DFT results

With r2SCAN+rVV10, we obtain for silicon (100)-(2×1) with a single hydrogen on each dimer atom, after 6.8 H per nm² are replaced by bromine (1.18 nm² slab cell) (remark: from a provisional projection) a mean ICOHP per Br-Si bond, added Br with 1 Si neighbors of -6.51 eV and a mean Br-Si bond order (ICOBI) for added Br bonded to 1 Si of 0.95.